compound & symmetry & system & theory & remark & ΔE_f [eV] \\
\hline
CdZn4S5 & Cm & neutral S vacancy (site 2 of 5), 30-atom cell, from the pure elements & PBEsol & - & 3.8 \\
tetragonal Fe₂As & P4/nmm & point defect V_Fe (q = 0) (12-fold site), As-rich environment, 24 atoms per supercell & MACE-MPA-0 (machine-learned potential) & - & 0.3 \\
WMoS₄ & - & point defect Mo_W (q = 0) in a sheet, 36-atom supercell, referenced to the pure elements & r2SCAN & - & -0.2 \\
monoclinic GeSi₂N₄ & Pm & point defect Ge_Si (q = 0) (site 2 of 4), 28-atom supercell, referenced to the pure elements & LDA & doubtful: it includes the strain energy of another functional's geometry & 2.6 \\
orthorhombic HfGeO₄ & Cmmm & point defect Hᵢ (q = 0), 24-atom supercell, referenced to the pure elements & PBE & doubtful: it includes the strain energy of another functional's geometry & 0.8 \\
Zr3Cu2Zn & Fd-3m & neutral Zn-on-Zr antisite, 24-atom cell, from the pure elements & MACE-MPA-0 (machine-learned potential) & - & 0.0 \\
hexagonal Ta₂AsP & P6̄m2 & point defect V_Ta (q = 0), 36-atom supercell, referenced to the pure elements & PBE & doubtful: it includes the strain energy of another functional's geometry & 3.8 \\
tetragonal SnS₂ & I4̄2d & point defect V_S (q = 0), Sn-rich environment, 30 atoms per supercell & r2SCAN & - & 0.5 \\
monoclinic Pt₂SSe₃ & Cm & point defect S_Pt (q = 0) (next to 2 S and 4 Se), 36-atom supercell, referenced to the pure elements & PET-OMat-S (machine-learned potential) & doubtful: it includes the strain energy of another functional's geometry & 2.3 \\
tetragonal SrCaCu₂O₄ & I4/mmm & point defect Cu_Sr (q = 0), 32-atom supercell, referenced to the pure elements & PET-OMat-S (machine-learned potential) & - & 6.5 \\
orthorhombic Ti₂TaNbAl₁₂ & Pmmm & point defect Ta_Ti (q = 0), 32-atom supercell, referenced to the pure elements & PBEsol & - & 0.3 \\
hexagonal MoRu₃ & P6₃/mmc & point defect V_Mo (q = 0), Mo-rich environment, 24 atoms per supercell & LDA & - & 3.7 \\